[r²SCAN-D4//rev-vdW-DF2] gaseous ZnBr2 in the saturated vapor over solid ZnBr2, framework structure, space group I41/acd, 16 formula units per primitive cell (remark: the same calculation in rev-vdW-DF2 missed its lab check on differences between like compounds; melting and decomposition are ignored): mole fraction at the temperature giving a vapor pressure of 1 Torr = 0.97
[PBE0-D4//rev-vdW-DF2] gaseous Pt2(CO)2Cl4 in the saturated vapor over solid Pt2(CO)2Cl4, molecular crystal, space group P42/m, 2 formula units per primitive cell (remark: the same calculation in rev-vdW-DF2 missed its lab check on differences between like compounds; melting and decomposition are ignored; this method overstates metal-organics' vapor pressures, on average over tenfold): mole fraction at the temperature giving a vapor pressure of 1 Torr = 1